1. BaSrO4 [#47], superlattice with a 1 + 1 repeat: r2SCAN avg. distance from Ba to its 8 NNs 2.664 angstrom